First-principles data

Compound  Symmetry  System  Method  Remark  Result
tantalum disilicide  P6₂22  vacancy-assisted nickel migration, substitutional on the Ta site, paired with V_Ta  RPBE on r²SCAN geometries  the same calculation in r2SCAN missed its lab check; an upper bound  activation energy of diffusion at a fixed vacancy concentration 4.84 eV
InGaZnO4  P2/m  vacancy of O next to a vacancy of O, Ga and Zn ordered in rows, charge +2, on the O site with 1 Zn at 1.98 Å and 3 In at 2.15 to 2.17 Å  r2SCAN meta-GGA  such values missed their lab check  initial-state O 1s core-level binding energy shift relative to the pristine crystal for an atom 2.7 Å from the defect center 0.64 eV; average initial-state O 1s core-level shift (CLS, binding-energy scale) from pristine bulk for 2 atoms in the shell 2.8 Å from the defect center, lower in value of the shell's 2 environments 0.58 eV; initial-state chemical shift of the oxygen 1s binding energy, referenced to the perfect lattice, for the atom with the higher value of 2 distinct kinds lying 2.8 Å from the centre of the defect 0.64 eV; initial-state O 1s core-level binding energy shift relative to the pristine crystal for an atom 3.3 Å from the defect center 0.44 eV; initial-state O 1s core-level binding energy shift relative to the pristine crystal for an atom 3.4 Å from the defect center 0.43 eV; O 1s ΔBE (initial state, defective minus perfect crystal, 2-atom average at 3.7 Å from the defect center) 0.61 eV
aqueous-phase hydrolysis of the Ge-O linkage by H₃O⁺ in the GeCl₂(OH)-OGeH₃ cluster representing GeO₂  -  associative pathway, 3 additional explicit waters, etchant concentration 1 mol/L  r²SCAN-D4/SMD//B3LYP-D4  this method missed its lab check  Gibbs free energy of the reactant complex relative to the separated reactants at 25 °C 25.9 kJ/mol; G(TS1) − G(separated reactants) for Ge–O formation at 25 °C 50.7 kJ/mol; ΔG(INT1, adduct) at 25 °C relative to separated reactants 47.6 kJ/mol; G_rel of intermediate 2 (adduct, 25 °C, reference: reactants at infinite separation) 43.1 kJ/mol; ΔG(separated reactants → adduct IM3) at 25 °C 39.8 kJ/mol; TS4 Gibbs energy ΔG referenced to the separate reactants at 25 °C (Ge–O bond rupture) 55.0 kJ/mol
transition state of the gas-phase oxidative addition Pt(CH3)2(cod) + Si2H6 → Pt(SiH3)2(CH3)2(cod)  -  singlet path; cod: 1,5-cyclooctadiene  ωB97X-D3(BJ)  -  modulus of the imaginary frequency ω‡ 171 cm^-1; net Hirshfeld charge on the first reactant moiety 0.15 e
aqueous cleavage of the Si-Si bond of SiH(OSiH3)2-SiH3 (a cluster model of silicon's native oxide) by water  -  in neat water with 3 additional explicit waters, associative route  ωB97M-V/C-PCM//B3LYP-D4  this method missed its lab check  Gibbs free energy of the reactant complex relative to the separated reactants at 25 °C 33.0 kJ/mol; G_rel of the 1st TS (Si–O formation with 2-fold H transfer, 25 °C, separated reactants as reference) 92.6 kJ/mol; ΔG(INT1, adduct) at 25 °C relative to separated reactants 85.4 kJ/mol; ΔG_TS2 (Si-Si breaking, T = 25 °C, relative to the free reactants) 111.2 kJ/mol; Gibbs energy of the 2nd intermediate with respect to the infinitely separated reactants at 25 °C (bond ruptured, new group attached to the centre) 76.9 kJ/mol; ΔG of the product complex vs. separated reactants (25 °C) -101.7 kJ/mol
near-interface H interstitial in HfO₂/Si(001)  -  7.9 Å into the Si from interface 2, the lower (001) face of Si against HfO2, bonded to 2 Si at charge +1, bonded to 1 Si at charge -1  r2SCAN meta-GGA  one site in one model; its depth differs with its charge; the same calculation in HSE06 missed its lab check  energy of the +1/-1 charge transition level above the valence-band maximum of silicon 0.57 eV
3C-carborundum  -  boron-boron pair (B_Si–B_Si), energetically preferred configuration in each charge state  HSE06 hybrid DFT  the pair may not be bound; not checked against measurements  defect relaxation volume in charge state -2 at EF = E_VBM -12.0 Å³; defect relaxation volume in charge state -2 at EF = E_CBM -11.1 Å³; (dE_f/dε_∥)_min over orientations, (001) biaxial strain, tension positive, q = -2, EF = E_VBM 228 meV/%; upper bound over defect orientations of the formation energy change per unit tensile biaxial strain in the (001) plane, charge -2, Fermi level at VBM 231 meV/%; lowest slope of formation energy vs. tensile strain among defect orientations, uniaxial stress along [110], charge -2, Fermi level at the valence band maximum 119 meV/%; strain coefficient of the formation energy (tension positive) for uniaxial loading along [110] with free lateral relaxation, most positive over orientations, charge -2, Fermi level at EV 122 meV/%
gas-phase dissociation BCl2(NHtBu)⁻ → BCl(NHtBu) + Cl⁻  -  -  ωB97M-V//ωB97X-D3(BJ)  not checked against measurements; the ion is at best metastable; a dipole-bound anion wouldn't show in this basis  D(0 K) 0.94 eV
nitrogen vacancy near the Al₂O₃/Al₀.₂₅Ga₀.₇₅N(0001) interface  -  depth 1.5 Å in Al₀.₂₅Ga₀.₇₅N from interface 1 (Ga-polar (0001) Al₀.₂₅Ga₀.₇₅N/Al₂O₃), site with 1 Al and 3 Ga neighbours  r2SCAN meta-GGA  one site in one model; one charge is only metastable; the defect moves or rebonds away from this site; the same calculation in HSE06 missed its lab check  (+1/0) charge transition level above the VBM of Al₀.₂₅Ga₀.₇₅N 3.55 eV; (+1/-1) charge transition level above the VBM of Al₀.₂₅Ga₀.₇₅N 3.16 eV
clean Ru(0001)  -  reaction RuCpEt(CO)2 → C9H9O2Ru* + H* (by C-H scission; RuCpEt(CO)2 = dicarbonyl(cyclopentadienyl)(ethyl)ruthenium), 1.01 nm² supercell  r²SCAN+rVV10  not checked against measurements  reaction energy from the separated reactants to the adsorbed products -3.64 eV
gas-phase reaction WF6 + Si(OCH3)(OSiH3)3 → W(CH3O)F5 + SiF(OSiH3)3  -  second reactant: a molecular model of a methoxy group; surface modeled: silica  r²SCAN-D4//ωB97X-D3(BJ)  not checked against measurements  heat of reaction ΔH at 298 K -50.4 kJ/mol
CH₃C(CH₂)CH₃* → CH₃C(CH₂)CH₂* + H* on the Si-terminated Mo₃Si(110) surface  -  -  harmonic transition-state theory on optB88-vdW//rev-vdW-DF2  the same calculation in rev-vdW-DF2 missed its lab check on barriers  log10 k_fwd (s⁻¹) at 200 °C 7.2; log10 k_fwd (s⁻¹) at 300 °C 8.0; log10 k_fwd (s⁻¹) at 400 °C 8.6; lg(k_rev/s⁻¹) at 300 °C, site-normalised, unit coverages 9.5; common logarithm of the reaction probability per molecule striking the surface from the gas at 300 °C -2.9
amorphous Si3N4 with 4.3 NH2 and 4.3 NH per nm²  -  reaction N-H* + PH2(tBu) → N-PH2* + isobutane (PH2(tBu) = (tert-butyl)phosphine), 1.16 nm² cell, gas at 10 Pa  transition-state theory on optB88-vdW//r²SCAN+rVV10  r2SCAN+rVV10 missed its lab check on sticking probabilities; its edge-sharing tetrahedra may be unusually reactive; one patch of a glass that a learned potential made; the slab has a lower form; with estimated vibrations  log10(net TOF / s⁻¹) at 150 °C, without competing reactions -25.9; log10(net TOF / s⁻¹) at 250 °C, without competing reactions -21.1; log10(net TOF / s⁻¹) at 350 °C, without competing reactions -17.8; log10(net TOF / s⁻¹) at 450 °C, without competing reactions -15.4
free-standing ZrO₂ slab (parent phase: tetragonal P42/nmc, orientation: (100), cation layers: 8)  -  surface cell repeated 1 by 2, nothing adsorbed, indexed using cell edges of 3.6, 3.6 and 5.2 Å  one-shot HSE06 on r²SCAN+rVV10 orbitals and geometries  this method missed its lab check; it may have no barrier to the lower form; only metastable; the k-mesh can miss a band edge  depth of the bulk valence band maximum below the higher of the two surface vacuum levels 7.81 eV; ionisation potential from the bulk valence band maximum at the lower-vacuum-level face 7.39 eV
hafnium(IV) oxide  Pca2₁  carbon-carbon pair (C_O–C_O), energetically preferred configuration in each charge state  r2SCAN meta-GGA  not checked against measurements  relaxation volume ΔV_rel of the 0 charge state 6.7 Å³; dE_f/dε for biaxial strain in the (001) plane, tension positive, q = 0 -354 meV/%; slope of defect formation energy vs. axial tensile strain, uniaxial stress in the [100] direction, q = 0 -138 meV/%
surface reaction CH₃NH₂_ads → CH₂NH₂_ads + H_ads on NiSi(010) terminated by both Ni and Si atoms (axis convention b < a < c)  -  -  r²SCAN+rVV10//rev-vdW-DF2  the same calculation in rev-vdW-DF2 missed its lab check  Ea from the adsorbed reactant 1.42 eV; transition-state energy referenced to the vapour-phase reactant -0.23 eV